When the Cl_P defect in zinc-blende boron monophosphide (F-43m, cubic) (in the q = +2 charge state) is calculated with DFT (r2SCAN), the Cl off-centering distance d_off is 0.00 Å.